PBE0@PBE run on ordered Hf0.5Zr0.5O2 [P21/m, No. 11] finished: calculated largest energy gap near the Fermi level = 6.990 eV, calculated energy separation between the highest filled and lowest empty states = 6.990 eV
PBE0@PBE run on Hf2AlRbS5O [Cm, No. 8] finished: calculated largest energy gap near the Fermi level = 2.666 eV, calculated energy separation between the highest filled and lowest empty states = 2.666 eV
DFT-LDA run on Ge2Si [Pm, No. 6] finished: calculated largest energy gap near the Fermi level = 0.412 eV, calculated energy separation between the highest filled and lowest empty states = 0.412 eV
HSEsol run on SbSeI [P21/c, No. 14], sulfur-for-selenium substitution (SSe), 1/12 substitution finished: calculated largest energy gap near the Fermi level = 1.893 eV, calculated energy separation between the highest filled and lowest empty states = 1.893 eV [observed: undoped SbSeI (Pnma): band gap 1.66 eV (indirect)]
HSEsol run on NaReO4 [I41/a] finished: calculated largest energy gap near the Fermi level = 5.107 eV, calculated energy separation between the highest filled and lowest empty states = 5.107 eV
PBE0 run on ordered Sc0.75In0.25N [C2/m, No. 12] finished: calculated largest energy gap near the Fermi level = 2.508 eV, calculated energy separation between the highest filled and lowest empty states = 2.508 eV
DFT-LDA run on BiSb3STe5 [R3m, No. 160], arsenic-for-tellurium substitution (AsTe) (site 1 of 5), 1/20 substitution finished: calculated largest energy gap near the Fermi level = 0.273 eV, calculated energy separation between the highest filled and lowest empty states = 0.000 eV
HSE03 run on ZrPCl [P3m1], O substituting for Cl, under +2.4% of biaxial strain in the (0001) plane, 1 in 9 finished: calculated largest energy gap near the Fermi level = 1.970 eV, calculated energy separation between the highest filled and lowest empty states = 0.000 eV, largest local spin magnetic moment μ_spin = 0.116 μB
HSE03 run on TiBaO3 [Cmm2, No. 35], nitrogen-for-oxygen substitution (NO) (6-fold site), (110)-oriented, in-plane biaxial strain of +2.4%, 1 of 18 sites doped (remark: doubtful) finished: calculated largest energy gap near the Fermi level = 2.124 eV [observed: TiBaO3 (perovskite): band gap 3.2 eV (approximate, undoped)]
HSE06@PBE run on BiNbO4 [P2/c], Mo substituting for Nb, 1 in 4 finished: calculated largest energy gap near the Fermi level = 1.330 eV, calculated energy separation between the highest filled and lowest empty states = 1.243 eV, total spin moment per cell = 1 μB, largest local spin magnetic moment μ_spin = 0.730 μB [observed: undoped BiNbO4 (phase not stated): band gap 2.6 eV]
GFN1-xTB (tight binding) run on C [Fd-3m, No. 227], phosphorus at a substitutional site (PC), 1/54 substitution finished: calculated largest energy gap near the Fermi level = 5.880 eV, calculated energy separation between the highest filled and lowest empty states = 0.000 eV [observed: undoped C (diamond, Fd-3m): band gap 5.4 eV (300 K)]
WC run on ordered Sn0.5Si0.5O2 [C2221, No. 20], neutral vacancy on the tin sublattice (VSn), supercell of 24 atoms finished: calculated largest energy gap near the Fermi level = 2.088 eV, calculated energy separation between the highest filled and lowest empty states = 0.237 eV
HSE run on ZnK6S4 [P63mc, No. 186], arsenic-for-sulfur substitution (AsS) (7-fold site), As doping level: 12.5% finished: calculated largest energy gap near the Fermi level = 1.606 eV, calculated energy separation between the highest filled and lowest empty states = 0.000 eV, total spin moment per cell = 1 μB, largest local spin magnetic moment μ_spin = 0.358 μB
HSE06@PBE run on tetragonal InTlSe2, neutral thallium antisite on the indium site (TlIn), supercell of 32 atoms finished: calculated largest energy gap near the Fermi level = 0.882 eV, calculated energy separation between the highest filled and lowest empty states = 0.882 eV [observed: undoped InTlSe2 (I4/mcm): band gap 1.22 eV (single crystal, 300 K, indirect)]
GGA-PBE run on AlLiS2 [P3m1, No. 156], neutral aluminum antisite on the sulfur site (AlS) (next to 3 Al and 1 Li), supercell of 36 atoms finished: calculated largest energy gap near the Fermi level = 0.885 eV, calculated energy separation between the highest filled and lowest empty states = 0.000 eV
HSE03 run on MoWS3Se [P3m1, No. 156] finished: calculated largest energy gap near the Fermi level = 1.164 eV, calculated energy separation between the highest filled and lowest empty states = 1.164 eV